Calculated properties

A Zn atom (bonded to 3 O; 3.05 Å from the defect) at an O vacancy holding two H (charge +2; as one H on metal and a hydroxyl; the missing O was bonded to 1 In, 1 Ga and 2 Zn; nearest metals Ga at 1.8 Å, Zn at 2.1 Å, In at 2.3 Å, Zn at 2.5 Å and Zn at 3.3 Å) in amorphous InGaZnO4 cooled from the melt at 270 K/ps was studied in LAK on r2SCAN geometries (remark: such values missed their lab check; a learned potential made the glass), where its nuclear quadrupole coupling constant C_Q of ⁶⁷Zn equals 48.7 MHz.